First-principles data

MgTi4Rh5 [P4/mmm], (110) surface, 8.8 Å film; optPBE-vdW; work function 4.40 eV
Mn-Re-Al compound Mn3ReAl2 [Amm2, orthorhombic]; RPA@r²SCAN; formation energy -0.24 eV per atom
ruthenium sulfide (RuS) [P4/nmm, tetragonal]; DFT (LDA); DOS within ~0.2 eV of EF 0.330 states/eV per atom; average electron speed at the Fermi level 4.755 10⁵ m/s
Cd2ZnSeTe2 [Cm, monoclinic], P_Se, on 1 of 6 sublattice sites; DFT-r2SCAN; energy of substitution 1.95 eV
CaNi2P4 [Fddd], (010) surface, 6.9 Å film; DFT-r2SCAN; mean NN distance 2.223 Å; film thickness t from the outermost nuclear positions 5.773 Å; shortest nearest-neighbor distance 2.079 Å
cubic WO3, Ni_W, on 1 of 8 sublattice sites; r²SCAN+rVV10 (remark: doubtful: the moment doesn't fit the electron count, so bands are partly filled on this k-mesh); net spin magnetic moment per cell 2.593 μ_B; max. atomic spin moment ms 0.350 μ_B
magnesium tantalum manganese nitride (Mg4Ta3MnN8) [R-3m, rhombohedral]; DFT-HSE06; DOS within ~0.4 eV of EF 0.145 states/eV per atom; spin polarization ratio near the Fermi energy -1.80 %; max. atomic spin moment ms 4.236 μ_B
cadmium tin telluride (CdSn3Te4) [P4/mmm, tetragonal], (110) facet, 6.2 Å thick layer; DFT-PBEsol; specific surface energy 0.20 J/m^2